At the DFT (PBE) level, CaMnSi2O6 (space group C2/c) shows a formation enthalpy of -2.59 eV atom⁻¹. In experiments on CaMnSi2O6 (C2/c), the formation enthalpy is -2947.2 kJ/mol (clinopyroxene, 298 K).

At the DFT (PBE) level, cubic SmTl (space group #221) (remark: 4f moments left out) shows a total magnetic moment per atom of 0.00 μ_B/atom.

At the DFT (PBE) level, orthorhombic Tm₃Lu₄Ir₂S₂ (space group #44) (remark: 4f moments left out) shows a total magnetic moment per atom of 0.00 μ_B/atom.

At the DFT (r2SCAN) level, orthorhombic LiBe₂BO₄ (space group #31) shows a shear modulus of 141 GPa and a Young modulus of 342 GPa.

At the DFT (r2SCAN) level, La2LuFeO6 (space group Cmc21) shows a calculated density of 6.82 g/cm3, a decomposition energy (negative if stable) of 53 meV/atom and an E_coh per atom of 6.62 eV atom⁻¹.

According to PBEsol+DMFT at 600 K with a fixed double counting, paramagnetic, tetragonal Co₂Ni₂P (space group #129) (double counting: fixed, kelvin: 600) has a DMFT gap in the paramagnetic phase of 0.0 eV, a m*/m_DFT from DMFT of 1.8, a linear specific-heat coefficient γ (DMFT, per f.u.) of 44.9 mJ/(mol K²), a largest screened local moment along one axis from paramagnetic DMFT of 0.5 μB and a largest DMFT instantaneous on-site magnetic moment (z component) of 1.50 μB.

At the r2SCAN+rVV10 level, orthorhombic WNBr₃ (space group #26) shows a decomposition energy (negative if stable) of 30 meV/atom.

According to hybrid DFT (HSE06), rhombohedral RhTe₆Cl₃ (space group #167) has a calculated electronic band gap of 0.56 eV.

At the DFT (PBE) level, hexagonal Eu(OH)Cl (space group #186) shows a calculated density of 4.59 g/cm3, a decomposition energy (negative if stable) of -23 meV/atom and an E_coh per atom of 4.27 eV atom⁻¹.

At the r2SCAN+U level, rhombohedral Sr₂Hg₂FeO₅ (space group #166) shows an atomic volume of 18.2 A^3/atom.

According to DFT (PBEsol), beta-Cu₂P₂O₇ (space group #12) has a calculated density of 4.08 g/cm3. In the lab, Cu2P2O7 (C2/c) shows a density of 4.15 g/cm³.

According to r2SCAN+rVV10, tetragonal Ba₂BiCuSe₄ (space group #122) has a formation enthalpy of -1.23 eV atom⁻¹.

At the DFT (r2SCAN) level, orthorhombic EuWB₄ (space group #65) shows a K0 of 203 GPa.

According to an optimally tuned hybrid (PBE-based), chalcopyrite CuAlS₂ has a tuned short-range exact-exchange admixture of 25.9 % and a position variance ⟨r²⟩ − ⟨r⟩² of the tuning Wannier function of 2.93 Å².

According to DFT (r2SCAN), Pt2NiGe (space group I4/mcm) has a total magnetic moment per atom of 0.00 μ_B/atom.

According to r2SCAN+U, SrLaFe2O6 (space group R-3) has a calculated electronic band gap of 0.00 eV.